Te substituting for Se (next to 2 Nb and 1 W) in NbWS3Se (space group P1) (1 in 4) was studied in rev-vdW-DF2 (remark: doubtful: it includes the strain energy of another functional's geometry), where its energy of substitution equals 0.76 eV. The (010) surface of PtCu3 (space group C2/m) (4.1 Å film) was studied in DFT (PBEsol), where its average DOS within approximately ±0.2 eV of the Fermi level equals 0.488 states/eV per atom. Within PBE+D3(BJ), Hg2SiO4 (space group Fddd) is found to have a lattice parameter a of 6.593 Å, a cell length b of 11.07 Å, a c-axis lattice parameter of 11.24 Å, a density ρ of 7.989 g/cm³, an average nearest-neighbor distance of 1.764 Å and an average spacing between neighboring layers of 2.767 Å. ordered Al0.125In0.625Ga0.25Te0.375Se0.625 (space group Pm) was studied in MACE-MPA-0+D3(BJ) (machine-learned potential), where its average volume per atom equals 30.0 Å3/atom. Within DFT (PBEsol), Ag substituting for Cu (site 1 of 3) in AlCu (space group P-1) (6.67% Ag) is found to have a lattice parameter a of 4.078 Å, a cell length b of 6.355 Å, a c-axis lattice parameter of 6.370 Å, a doped-site bond distance d_avg, averaged over the 10 nearest neighbours of 2.607 Å and a relative change in mean atomic volume of 1.749 %. A (100)-oriented surface of BiCuSeO (space group P4/nmm) (4.0 Å film) was studied in DFT (PBE), where its surface energy per unit area equals 0.32 J/m². ordered In0.25Al0.5Ga0.25P0.25As0.75 (space group Pm) was studied in r2SCAN meta-GGA, where its calculated band gap equals 1.51 eV. InGaAlN3 (space group Cm) was studied in HSE06@PBE, where its calculated band gap equals 2.49 eV. The (0001) surface of hexagonal La2O3 (space group P-3m1) (18.1 Å film) was studied in DFT (PBEsol), where its electron affinity equals 1.62 eV. When La2O3 (P-3m1) is measured, the electron affinity is 1.9 eV. Within DFT (PBE), a (11-20)-oriented surface of HfZrCN (space group P3m1) (4.8 Å film) is found to have an average nearest-neighbor distance of 2.128 Å, a z_max − z_min of the slab's atomic positions of 3.171 Å and a shortest interatomic contact of 2.063 Å. Within DFT (PBEsol), a (11-20)-oriented surface of NiCu (space group P-6m2) (7.4 Å film) is found to have a surface energy per unit area of 2.36 J/m². Within DFT (PBE), Hf4Zr4SiCN6 (space group P2/m) is found to have an average DOS within approximately ±0.4 eV of the Fermi level of 0.320 states/eV per atom. Within DFT (PBE), the (110) surface of MoNiSi (space group F-43m) (5.9 Å film) (remark: doubtful) is found to have an average DOS within approximately ±0.2 eV of the Fermi level of 0.546 states/eV per atom and a highest spin moment of any atom of 0.000 μB. Within DFT (PBE), ordered Ta0.5Nb0.5P (space group Cm) (remark: doubtful) is found to have an arithmetic mean of the Voigt and Reuss shear moduli of 111.0 GPa, a Hill-averaged Young's modulus of 280.5 GPa and a VRH Poisson's ratio of 0.263. Within PBE+D3(BJ), a sheet of NiSe (space group P4/nmm) (3 layers) is found to have a cleavage energy Ecl of 0.90 J/m². Within DFT (PBEsol), In2GaB3Al2P8 (space group Pm) is found to have a HV (empirical estimate) of 8.526 GPa, a polycrystalline P-wave velocity of 6.830 km s⁻¹, a polycrystalline transverse sound velocity of 3.902 km s⁻¹ and a θD from elastic constants of 495.1 K.